Q: What does r²SCAN+rVV10 give for ordered Rb2Se0.5S0.5 in P4/mmm?
A: The heat of formation is -1.24 eV per atom.